Simulation summary

HSE06-D3(BJ)//r²SCAN+rVV10 with a ωB97M-V cluster correction run on amorphous SiO2 with 4.1 OH per nm², etch step (*O)Si(OH)3 + H3PO4(g) → *OH + Si(OH)3(OPO(OH)2)(g) (H3PO4 breaking the last Si-O back bond; once the site has reacted with 2 H2O), at the Si that starts bonded to O at 1.61, O at 1.61, O at 1.63 and O at 1.65 Å, whose 1.63 Å bond breaks, 1.45 nm² cell (remark: r2SCAN+rVV10 missed its lab check on barriers; a higher saddle may lie on the way; one patch of a glass that a learned potential made; one site of one small amorphous model; the surface is metastable, as it has a lower form) finished: activation barrier (from the adsorbed state) = 1.95 eV, transition-state energy (relative to the separated reactants) = 0.37 eV, reverse barrier (from the adsorbed products) = 1.15 eV, overall barrier (largest rise from any state to a later one, desorption included) = 2.02 eV